Task: estimate the DFT-r2SCAN result for S on O's site next to S on O's site in alpha-quartz SiO2 (P3221) (charge 0) (remark: such values missed their lab check).
Answer: O 1s initial-state CLS (binding-energy scale, perfect-crystal reference) of one atom at a distance of 3.6 Å from the defect centre -0.11 eV, O 1s initial-state CLS (binding-energy scale, perfect-crystal reference) of one atom at a distance of 3.7 Å from the defect centre -0.08 eV, O 1s initial-state CLS (binding-energy scale, perfect-crystal reference) of one atom at a distance of 4.1 Å from the defect centre 0.17 eV, O 1s initial-state CLS (binding-energy scale, perfect-crystal reference) of one atom at a distance of 4.2 Å from the defect centre -0.05 eV, O 1s initial-state CLS (binding-energy scale, perfect-crystal reference) of one atom at a distance of 4.3 Å from the defect centre 0.05 eV and O 1s initial-state CLS (binding-energy scale, perfect-crystal reference) of one atom at a distance of 4.8 Å from the defect centre 0.05 eV

Task: estimate the LAK on r2SCAN geometries result for an In atom (neighbours O at 2.09, 2.14, 2.17, 2.19, 2.22 and 2.50 Å; nearest metal Zn at 2.96 Å; 4.31 Å from the defect) at an O vacancy holding one H (charge 0; as H on metal; the missing O was bonded to 3 In and 1 Ga; nearest metals Ga at 1.9 Å, In at 2.3 Å, In at 2.5 Å, In at 2.8 Å and In at 2.9 Å) in reduced-density amorphous InGaZnO4 (ρ = 5.53 g cm⁻³) (remark: not checked against measurements; a learned potential made the glass; the isotropic part lacks core polarization; this form is never the stable one in HSE06).
Answer: ¹¹⁵In hyperfine tensor average (Axx + Ayy + Azz)/3 31.3 MHz, principal hyperfine parameter Aii of ¹¹⁵In (smallest in magnitude) 29.1 MHz, principal hyperfine parameter Aii of ¹¹⁵In (second largest in magnitude) 29.2 MHz and ¹¹⁵In HFCC (largest-magnitude principal component) 35.5 MHz